First-principles data

SrCa₂Te₃O₉ (P2₁, No. 4) was studied in r2SCAN shifted to the HSE06 gap, where its onset of direct absorption at 1 per μm equals 4.82 eV, its theoretical onset above band gap equals 0.21 eV, its onset of direct absorption at 10 per μm equals 4.99 eV, its direct absorption at 589 nm equals 0.00 per μm and its efficiency of an ideal solar cell 0.5 μm thick by direct absorption equals 0.0 %.

PdSrP (I4₁md, No. 109) was studied in r2SCAN meta-GGA, where its colour CIELAB (L*) equals 73, its colour CIELAB (a*) equals -2, its colour CIELAB (b*) equals 13 and its colour CIELAB (C*) equals 13.

Within r2SCAN meta-GGA, Al₅RhHf (P4/mmm, No. 123) (remark: metallic, and in good metals electrons carry most of the heat) is found to have a bulk over shear modulus of 1.64, a longitudinal sound speed of 6.19 km/s, a transverse sound speed of 3.59 km/s, a mean sound speed of 3.99 km/s, a Debye temperature of 465 K and a minimum lattice thermal conductivity of 1.1 W/(m K).

Within r2SCAN meta-GGA, GaInSrBa (Amm2, No. 38) is found to have a unscreened plasma energy of free electrons of 2.82 eV, a least unscreened plasma energy over polarisations of 1.08 eV, a lowest plasmon of 9.96 eV, a sunlight absorbed by an opaque piece of 47 %, a daylight through a 10 nm film of 32 % and a width of hyperbolic range of 0.16 eV.

Zr2PtGe2 (P4/mbm) was studied in r2SCAN meta-GGA, where its electrons per atom (filled shells, Ge 4p) equals 2.9 and its band centre from the Fermi level (filled shells, Ge 4p) equals -4.27 eV.

AlCu₃Ca₄ (Pmm2, No. 25) was studied in r2SCAN meta-GGA, where its absorption of a small sphere in water (400 to 700 nm) equals 41 μm²/μm³ and its absorption of a small sphere in water (700 to 1350 nm) equals 5.4 μm²/μm³.

Al₄AuPdSr₂ (Amm2, No. 38) was studied in r2SCAN meta-GGA, where its unscreened plasma energy of free electrons equals 4.32 eV, its least unscreened plasma energy over polarisations equals 3.64 eV, its lowest plasmon equals 12.44 eV, its plasmonic quality −ε1/ε2 at 633 nm equals 0.31, its sunlight absorbed by an opaque piece equals 42 % and its daylight through a 10 nm film equals 39 %.

Within r2SCAN meta-GGA, Pr₂La₂O₄Se₃ (Amm2, No. 38) is found to have an energy of formation of -3.06 eV per atom.

Heusler AlZrNi₂ was studied in r2SCAN meta-GGA, where its wavelength (dip in reflectance) equals 700 nm and its reflectance (dip in reflectance) equals 32 %.

NH₄Mg(HSO₄)(SO₄)·2H₂O (P1̄, No. 2) was studied in r2SCAN+rVV10, where its mean Bader charge (N) equals -1.16 e, its mean Bader charge (H) equals 0.58 e, its mean Bader charge (Mg) equals 1.79 e, its mean Bader charge (S) equals 4.08 e and its mean Bader charge (O) equals -1.40 e.

Within r2SCAN meta-GGA, Zn₃LaSi₂ (C2/m, No. 12) is found to have a states at the Fermi level per eV per atom of its element (La 5d) of 0.57, a states at the Fermi level per eV per atom of its element (La 4f) of 0.16, a states at the Fermi level per eV per atom of its element (Zn 3d) of 0.009 and a states at the Fermi level per eV per atom of its element (Si 3p) of 0.17.

Within r2SCAN meta-GGA, TaZr₅Sb₂ (I4/mcm, No. 140) is found to have a field gradient Vzz (Ta) of 9.08 ×10²¹ V/m², a field gradient's asymmetry (Ta) of 0.00, a quadrupole coupling size (Ta) of 696 MHz, a highest NQR line (Ta) of 149 MHz, a field gradient Vzz (Sb) of 13.0 ×10²¹ V/m² and a field gradient's asymmetry (Sb) of 0.97.

Au₂Pd₆B (Fm3̄m, No. 225) was studied in r2SCAN meta-GGA, where its bulk modulus equals 173 GPa.

Within r2SCAN meta-GGA, U3Pt4Ga2 (C2/m) is found to have a states at the Fermi level of 0.67 per eV per atom.

RuAlCa₂O₆ (P4/mmm, No. 123) was studied in r2SCAN + spin-orbit coupling, where its magnetic anisotropy constant equals 0.26 MJ/m³ and its magnetic anisotropy energy equals 0.17 meV per magnetic atom.

Cr₂Y₂C₃ (C2/m, No. 12) was studied in r2SCAN meta-GGA, where its states at the Fermi level per eV per atom of its element (Y 4d) equals 0.30, its states at the Fermi level per eV per atom of its element (Cr 3d) equals 0.72 and its states at the Fermi level per eV per atom of its element (C 2p) equals 0.13.

PdCrAs (P6̄2m, No. 189) was studied in r2SCAN meta-GGA, where its energy of formation equals -0.29 eV per atom.

PuK₂Rb₃O₆ (C2/m, No. 12) was studied in r2SCAN meta-GGA, where its magnetisation equals 0.051 T.

C₈H₂₀NiO₄P₂S₄ (P2₁/c, No. 14) was studied in r2SCAN+rVV10, where its hole mass (along b) equals 16 m_e and its hole mass (along c) equals 21 m_e.

Within r2SCAN meta-GGA, Pt₂CaSb₂ (P2₁/m, No. 11) (remark: metallic, and in good metals electrons carry most of the heat) is found to have a bulk over shear modulus of 5.34, a longitudinal sound speed of 3.52 km/s, a transverse sound speed of 1.36 km/s, a mean sound speed of 1.55 km/s, a Debye temperature of 162 K and a minimum lattice thermal conductivity of 0.43 W/(m K).

Fe₂Si (P3̄m1, No. 164) was studied in r2SCAN meta-GGA, where its electrons per atom (filled shells, Fe 3d) equals 7.0, its band centre from the Fermi level (filled shells, Fe 3d) equals -2.37 eV, its electrons per atom (filled shells, Si 3p) equals 3.0 and its band centre from the Fermi level (filled shells, Si 3p) equals -5.01 eV.

PtNiMnTa (Pmmm, No. 47) was studied in r2SCAN meta-GGA, where its resistivity times mean free path along worst axis equals 20.5 ×10⁻¹⁶ Ω m² and its spin polarisation of current equals -61 %.

Y₃SbAs₂ (Immm, No. 71) was studied in r2SCAN+rVV10, where its absorption of a small sphere in water (400 to 700 nm) equals 12 μm²/μm³ and its absorption of a small sphere in water (700 to 1350 nm) equals 4.3 μm²/μm³.

Within r2SCAN meta-GGA, AlGaAg₂La₄ (R3̄m, No. 166) is found to have a reflectance (450 nm) of 55 %, a reflectance (550 nm) of 57 %, a reflectance (633 nm) of 54 % and a reflectance (650 nm) of 54 %.

Within r2SCAN+rVV10, La6CuSb2 (P-62m) is found to have a site moments (Cu) of -0.03 μB.

Within r2SCAN meta-GGA, ThBaF₆ (P1̄, No. 2) is found to have an energy of formation of -4.38 eV per atom.

Within r2SCAN+rVV10, AuAg₄Te₅ (I4/m, No. 87) is found to have a unscreened plasma energy of free electrons of 5.35 eV, a least unscreened plasma energy over polarisations of 4.61 eV, a lowest plasmon of 2.40 eV, a width of clear window above plasmon of 0.00 eV, a plasmonic quality −ε1/ε2 at 633 nm of 2.4 and a sunlight absorbed by an opaque piece of 29 %.

Ga₅RuLa (P4/mmm, No. 123) was studied in r2SCAN meta-GGA, where its reflectance (450 nm) equals 54 %, its reflectance (550 nm) equals 51 %, its reflectance (633 nm) equals 53 % and its reflectance (650 nm) equals 54 %.

Within r2SCAN meta-GGA, PbMg(BO3)2 (R-3) is found to have an electrons per atom (filled shells, O 2p) of 5.0 and a band centre from the valence band top (filled shells, O 2p) of -2.65 eV.

Within r2SCAN meta-GGA, Ag₄BaLi₈ (I4/mmm, No. 139) is found to have a nearest neighbours (Li–Ag) of 2.79 Å, a nearest neighbours (Li–Li) of 2.82 Å and a nearest neighbours (Li–Ba) of 3.40 Å.

Within r2SCAN+rVV10, SnHg₂Se₄ (I4̄2m, No. 121) is found to have an electron density of states mass of 0.10 m_e, an effective density of conduction states at 300 K of 8.2e+17 per cm³, a distance to the next conduction band of 1.61 eV, a hole mass of 0.61 m_e, a hole density of states mass of 1.2 m_e and an effective density of valence states at 300 K of 3.1e+19 per cm³.

MnMgN₂ (R3̄m, No. 166) was studied in r2SCAN meta-GGA, where its shear modulus equals 173 GPa, its Young's modulus equals 411 GPa, its Poisson ratio equals 0.19, its density equals 4.92 g/cm³, its hydrostatic bulk modulus equals 218 GPa and its universal anisotropy index equals 0.03.